Compound	Symmetry	Case	Functional	Remark	Formation energy E_f [eV]
orthorhombic CdZn3Se2Te2	Pmm2	V_{Cd}⁰, pure-element reservoirs, 32-atom supercell	SevenNet-0 (machine-learned potential)	-	1.61
rhombohedral magnesium molybdenum oxide Mg3MoO6	R3	V_{Mo}⁰, pure-element reservoirs, 70-atom supercell	DFT-PBEsol	-	16.80
monoclinic Sn3GeO8	Cm	Ge_{i}⁰, pure-element reservoirs, 36-atom supercell	DFT (LDA)	doubtful: it includes the strain energy of another functional's geometry	0.42
tetragonal Ti8CN3	P-4m2	V_{Ti}⁰ (site 3 of 4), pure-element reservoirs, 24-atom supercell	DFT-r2SCAN	-	4.63
monoclinic FeTeSe	P2/m	He_{i}⁰, pure-element reservoirs, 24-atom supercell	DFT-HSE06	doubtful: it includes the strain energy of another functional's geometry	2.03
tetragonal Fe-Pt-In compound FePt12In3	P4/mmm	V_{Pt}⁰ (site 1 of 5), pure-element reservoirs, 32-atom supercell	r²SCAN+rVV10	-	1.79
orthorhombic scandium platinum germanide ScPtGe	Pnma	Sc_{i}⁰, pure-element reservoirs, 24-atom supercell	SOGGA	doubtful: it includes the strain energy of another functional's geometry	1.71
tetragonal Ti-Mo-Bi compound Ti2MoBi	P4/mmm	Mo_{Ti}⁰, pure-element reservoirs, 32-atom supercell	DFT-PBEsol	-	1.28